Calculated properties

Formula & System & Method & Shortest Ru-C distance to the leaving ligand in the reactant [Å] & Longest Ru-C distance to the leaving ligand in the reactant [Å] & Total Wiberg-Mayer bond order to the leaving ligand & Bader charge on the leaving ligand in the reactant [e] & Electronic dissociation energy to unrelaxed fragments [kJ/mol] \\
\hline
gas-phase reaction Ru(C6H6)(cod) → Ru(C6H6) + cod & cod: 1,5-cyclooctadiene & PBE0-D3(BJ) & 2.129 & 2.137 & 2.18 & -0.45 & 516 \\
gas-phase reaction Ru(C6H6)(dmbd) → Ru(dmbd) + C6H6 & dmbd: 2,3-dimethylbutadiene & PBE0-D3(BJ) & 2.189 & 2.222 & 1.87 & -0.21 & 333 \\
gas-phase reaction Ru(EtCp)2 → Ru(EtCp) + EtCp & - & PBE0-D3(BJ) & 2.169 & 2.181 & 1.71 & -0.30 & 623 \\
gas-phase reaction Ru(C6H6)(dmbd) → Ru(C6H6) + dmbd & dmbd: 2,3-dimethylbutadiene & PBE0-D3(BJ) & 2.128 & 2.138 & 1.97 & -0.43 & 554 \\
gas-phase reaction Ru(EtCp)Me(CO)2 → RuMe(CO)2 + EtCp & - & PBE0-D3(BJ) & 2.248 & 2.300 & 1.11 & -0.19 & 507 \\
the gas-phase reaction RuCpI(CO)2 → RuI(CO)2 + Cp & - & PBE0-D3(BJ) & 2.211 & 2.261 & 1.31 & -0.09 & 489 \\
gas-phase reaction Ru(allyl)2(CO)2 → Ru(allyl)(CO)2 + allyl & - & PBE0-D3(BJ) & 2.170 & 2.265 & 1.10 & -0.20 & 360 \\
the gas-phase reaction Ru(acac)2(cod) → Ru(acac)2 + cod & acac: acetylacetonato, cod: 1,5-cyclooctadiene & PBE0-D3(BJ) & 2.165 & 2.169 & 1.92 & -0.04 & 445 \\